crystal, case, theory, remark, E_ads of both molecules together before reaction (negative if bound) [eV], "overall reaction energy, separated reactants to separated products [eV]", "reaction energy to the adsorbed products, referenced to the separated reactants, excluding desorption [eV]"
"hydroxylated monoclinic HfO2(001), with 7.6 bridging OH per nm²", "etch step *Hf + *OH + HF(g) + H2O(g) → *Hf-F + H2O(g) + H2O(g) (HF turning OH into H2O, with H2O as the proton's relay), 1.06 nm² cell", r²SCAN+rVV10, not checked against measurements, -1.73, 0.20, -1.78